Calculated properties

According to r²SCAN, hexagonal Mo2Ir3Co3 [P-6m2, hexagonal] has a net spin moment of 0.46 μB/atom.
According to HSE06, rhombohedral InNiF6 [R-3, rhombohedral] (spins ferromagnetic) has a net spin moment of 0.12 μB/atom.
At the HSE06+D3(BJ) level, trigonal Ta2ReS4Se2 [P3m1, trigonal] shows a net spin moment of 0.22 μB/atom.
According to PBEsol+SOC, pyrite-type NiF2 (spins parallel) has a net spin moment of 0.67 μB/atom.